{"compound": "In2Ga4PAs5", "space_group": "Cm", "system": "neutral As vacancy (site 3 of 5), 36-atom cell, from the pure elements", "method": "DFT (r2SCAN)", "energy of formation [eV]": 3.9}
{"compound": "NaCu₃ZrTe₂S₂", "space_group": "No. 35", "method": "hybrid DFT (HSE06)", "formation energy per atom [eV per atom]": -0.8}